Calculated properties

r2SCAN+rVV10 predicts that Zn(Ga) (site 1 of 2) in Ga3AlP4 (space group C2221) (1 in 12) (remark: doubtful: it includes the strain energy of another functional's geometry) has a substitution energy E_sub of 1.1 eV.
HSE gives SrCaAuO2Cl (space group P2/m) an alloy formation enthalpy from the R-3m parent compounds Ca2AuO2Cl and Sr2AuO2Cl of 7.923 meV atom⁻¹.
r²SCAN predicts that Cu substituting for Rh in RhZn2Ga (space group P4/mmm) (1 in 8) has a DOS within ~0.4 eV of E_F of 0.333 states/eV per atom.
PET-MAD-S 1.6 (machine-learned potential) predicts that Zn2ZrF8 (space group C2/m) has an average volume per atom of 13 Å³/atom.
SevenNet-l3i5 (machine-learned potential) gives Rh8Cu (space group I4/mmm) an average volume per atom of 14 Å³/atom.
LDA gives the (110) surface of MgAgBi (space group F-43m) (21.1 Å film) (remark: doubtful: it includes the strain energy of another functional's geometry) a specific surface energy of 0.7 J/m^2.
HSE gives the (110) surface plane of Al2SSe2 (space group Imm2) (10.8 Å film) an ionization energy of 7.0 eV.
HSE predicts that the (10-10) surface plane of Rb2NaIrBr6 (space group P-3m1) (6.4 Å film) has a CBM depth below vacuum of 2.5 eV.
mTASK gives In2Te5 (space group C2/m) an electron band mass of 0.38 m₀.
HSE predicts that Cl substituting for Se (site 1 of 2) in Hg2Zn2SeTe3 (space group Pm) (1 in 4) (remark: doubtful) has a calculated maximum bandgap in the neighbourhood of the Fermi energy of 0.529 eV.
GGA-PBEsol predicts that BeMg2TeSeS (space group Cm) has a heat of formation of -0.9 eV per atom.
r²SCAN predicts that neutral Va(Si) (site 3 of 3) in VNi2Si3 (space group P-4m2) (24-atom cell, from the pure elements) (remark: doubtful: it includes the strain energy of another functional's geometry) has a formation energy of 2.1 eV.
r²SCAN predicts that neutral Ag(Ca) in Ca2AgGa6Sn (space group P-4m2) (30-atom cell, from the pure elements) has a formation energy of 2.9 eV.
SCAN+rVV10 gives neutral O(i) in Sr2Bi3 (space group Pnna) (40-atom cell, Bi-rich) (remark: doubtful: it includes the strain energy of another functional's geometry) a formation energy of -2.7 eV.
HSE gives Pt6AlIn (space group Fm-3m) a heat of formation of -0.7 eV per atom.
HISS predicts that the (001) surface of Tl2HgSiTe4 (space group I-42m) (7.0 Å film) (remark: doubtful: it includes the strain energy of another functional's geometry) has a specific surface energy of 0.6 J/m^2.
PET-OMat-S (machine-learned potential) predicts that the (100) surface plane of CdHg2STe2 (space group Imm2) (6.7 Å film) has a specific surface energy of 0.2 J/m^2.
LAK gives a neutral Zr interstitial in Zr4As3 (space group I-43d) (28-atom cell, Zr-rich) (remark: doubtful: it includes the strain energy of another functional's geometry) a formation energy of 5.9 eV.
LDA gives Cu(Mg) (site 2 of 2) in Mg6CdZnO8 (space group Cmmm) (1 in 12) a total magnetization of the cell of 1 Bohr magnetons and a max. atomic spin moment m_s of 0.579 Bohr magnetons.
vdW-DF2 predicts that Pd(Ir) (4-fold site) in Mg2MnIr5B2 (space group P4/mbm) (1 in 20) (remark: not the ground state; doubtful: it includes the strain energy of another functional's geometry) has a substitution energy E_sub of 0.5 eV.
HSE predicts that Cl(O) (5-fold site) in orthorhombic CaVO3 (space group Pnma) (8.33% Cl) has a total magnetization of the cell of 5 Bohr magnetons and a max. atomic spin moment m_s of 1.413 Bohr magnetons.
LDA predicts that the (110) surface plane of In2GeSTe2 (space group I4mm) (5.9 Å film) has a calculated electronic band gap of 0.0 eV.
GGA-PBEsol gives Ti5Ni7 (space group P-3m1) a bulk modulus B_0 of 189 GPa.
GGA-PBEsol gives neutral v(Ge) in a sheet of GST-124 (GeSb2Te4) (28-atom cell) (remark: doubtful) a total magnetization of the cell of 0.195 Bohr magnetons and a max. atomic spin moment m_s of 0.020 Bohr magnetons.